Computed values

r²SCAN+SOC predicts that UNa2B2O7 (space group C2/c) has an Eg (r2SCAN+SOC) of 2.16 eV.

r²SCAN+SOC gives Cs2TiP2 (space group Ibam) an Eg (r2SCAN+SOC) of 0.63 eV.

r²SCAN+SOC predicts that BiLa3Te3 (space group R-3) has an Eg (r2SCAN+SOC) of 0.37 eV.

r²SCAN+SOC gives BiInK2O (space group P21/m) an Eg (r2SCAN+SOC) of 0.35 eV.

r²SCAN+SOC predicts that C14H19NO4S (space group P21) has an Eg (r2SCAN+SOC) of 3.89 eV.

r²SCAN+SOC gives C2H4AgN3S2 (space group P21/c) an Eg (r2SCAN+SOC) of 2.91 eV.

r²SCAN+SOC predicts that PdHgCsF5 (space group Imma) has an Eg (r2SCAN+SOC) of 1.22 eV.

r²SCAN+SOC predicts that Ag2GeSiSe4 (space group Pmn21) has an Eg (r2SCAN+SOC) of 1.49 eV.

r²SCAN+SOC predicts that K2NaV5O14·5H2O (space group P-1) has an Eg (r2SCAN+SOC) of 2.61 eV.

r²SCAN+SOC predicts that USr3Rb4O8 (space group R-3m) has an Eg (r2SCAN+SOC) of 1.07 eV.

r²SCAN+SOC predicts that YSr2LiTe4 (space group P2/m) has an Eg (r2SCAN+SOC) of 0.93 eV.

r²SCAN+SOC gives Sr2TeBrCl (space group C2/m) an Eg (r2SCAN+SOC) of 3.18 eV.

r²SCAN+SOC predicts that AgNa5F6 (space group C2/m) has an Eg (r2SCAN+SOC) of 3.24 eV.

r²SCAN+SOC predicts that Co3RhS6 (space group R-3) has an Eg (r2SCAN+SOC) of 0.06 eV.

r²SCAN+SOC gives HfLaSbO6 (space group P312) an Eg (r2SCAN+SOC) of 4.09 eV.

r²SCAN+SOC predicts that Cs2CuScCl6 (space group Fm-3m) has an Eg (r2SCAN+SOC) of 2.05 eV.

r²SCAN+SOC gives Ba2CeCu2S5 (space group C2/m) an Eg (r2SCAN+SOC) of 0.25 eV.

r²SCAN+SOC gives YBaCl5 (space group C2/c) an Eg (r2SCAN+SOC) of 4.68 eV.

r²SCAN+SOC predicts that Y3BaF11 (space group P-1) has an Eg (r2SCAN+SOC) of 7.99 eV.

r²SCAN+SOC gives CH4N8O4 (space group Pc) an Eg (r2SCAN+SOC) of 3.09 eV.

r²SCAN+SOC gives GaHg2RbF8 (space group P-1) an Eg (r2SCAN+SOC) of 2.70 eV.

r²SCAN+SOC predicts that ZnB2C8N8 (space group P-3m1) has an Eg (r2SCAN+SOC) of 5.88 eV.

r²SCAN+SOC gives Ga2BaTeO6 (space group C2/c) an Eg (r2SCAN+SOC) of 3.50 eV.

r²SCAN+SOC gives Rb6O5PCl (space group F-43m) an Eg (r2SCAN+SOC) of 2.17 eV.